First-principles data

trigonal ordered CdS0.5Se0.5 (space group P3m1, No. 156) by r²SCAN+D4 → calculated E_gap 1.23 eV
monoclinic NiRuGeSi (space group P21, No. 4), -1% uniaxial strain along [010] by r2SCAN → calculated E_gap 0.00 eV
tetragonal ZnSn3O4 (space group P4mm, No. 99) by HSE06@PBE → calculated E_gap 0.98 eV
trigonal MoWS3Te (space group P3m1, No. 156) by PBE+D3(BJ) → calculated E_gap 0.50 eV
Sb4S3SeTe2, sheet, +2% uniaxial strain along a shortest lattice vector by HSE06 → calculated E_gap 1.01 eV
orthorhombic SnGe2SiO8 (space group Imm2, No. 44) by PBEsol → calculated E_gap 1.76 eV
Cs2Y2S3O (space group Pm) by PBE0@PBE → calculated E_gap 3.72 eV
tetragonal GaAlCdS4 (space group I-4, No. 82) by PBE → calculated E_gap 2.49 eV
tetragonal Nb4LiO5F (space group P4/mmm, No. 123) by r2SCAN → calculated E_gap 0.00 eV
hexagonal ordered Cd0.5Mg0.5S (space group P-6m2, No. 187) by HSE06 → calculated E_gap 1.94 eV
tetragonal Zn2Ni5Fe3 (space group P4/mmm, No. 123), +6.75% shear strain between [100] and [001] by PBE → calculated E_gap 0.00 eV
tetragonal TaSbO5 (space group I4mm, No. 107), at 10 GPa by LDA → calculated E_gap 1.95 eV